First-principles data

formula  symmetry  functional  optical dielectric constant (real part, 633 nm)  Im(ε) at 633 nm
La2Ni3Zn2  C2/m, #12  r2SCAN  -1.4  17